{"formula": "an adlayer of N(CH3)2 on Al-terminated RuAl(100)", "case": "1.07 nm² cell", "xc": "rev-vdW-DF2", "surface work function at 6.5 adsorbates/nm² [eV]": 3.84, "average Bader charge per adsorbate at a coverage of 6.5 nm⁻² [e]": -0.81}
{"formula": "Al", "sg": "Fm-3m", "case": "isolated 5.07 nm thick (111) slab, 22-layer slab", "xc": "PBEsol on rescaled r²SCAN geometries", "remark": "this method missed its lab check on elements' work functions", "work function [eV]": 4.11}
{"formula": "Ta", "sg": "Im-3m", "case": "isolated 1.17 nm thick (110) slab, thickness: 5 atomic layers, adsorbate: Cl (ordered, top side only), coverage: 6.5 atoms/nm²", "xc": "PBEsol on rescaled r²SCAN geometries", "remark": "this method missed its lab check on elements' work functions", "mean work function φ (upper and lower surfaces) [eV]": 4.50}
{"formula": "NbAs", "sg": "I4_1md", "case": "isolated [110] wire in vacuum, 0.8 nm in diameter,, modeled as a periodic Nb7As7 cell of 14 atoms", "xc": "PBEsol on rescaled r²SCAN geometries", "remark": "this method missed its lab check on elements' work functions; partly reconstructed from the ideal cut", "work function [eV]": 4.36}
{"formula": "Al3Sc", "sg": "Pm-3m", "case": "isolated 3.07 nm thick (111) slab, 13-layer slab", "xc": "RPBE on rescaled r²SCAN geometries", "remark": "this method missed its lab check on elements' work functions", "work function [eV]": 4.19}
{"formula": "Ni(110) + 2.9 H/nm² (adsorbed on the bare surface)", "case": "A = 0.68 nm² per surface cell", "xc": "r²SCAN+rVV10", "remark": "its electronic state is in doubt; this method missed its lab check on level shifts", "work function [eV]": 4.34, "work function change relative to the unmodified surface [eV]": 0.03}
{"formula": "an adlayer of SiH on Ni/Si-terminated NiSi(010) (axes b < a < c)", "case": "1.16 nm² cell", "xc": "rev-vdW-DF2", "remark": "lies above a mixture of thinner and denser layers in rev-vdW-DF2", "surface work function at 3.5 adsorbates/nm² [eV]": 4.67, "average Bader charge per adsorbate at a coverage of 3.5 nm⁻² [e]": 0.12, "surface work function at 8.7 adsorbates/nm² [eV]": 4.58, "average Bader charge per adsorbate at a coverage of 8.7 nm⁻² [e]": 0.16, "surface work function at 10.4 adsorbates/nm² [eV]": 4.57, "average Bader charge per adsorbate at a coverage of 10.4 nm⁻² [e]": 0.14}
{"formula": "W", "sg": "Im-3m", "case": "isolated [110] wire in vacuum, 0.43 nm in diameter,, periodic cell containing 4 atoms", "xc": "PBEsol on rescaled r²SCAN geometries", "remark": "this method missed its lab check on elements' work functions", "work function [eV]": 3.80}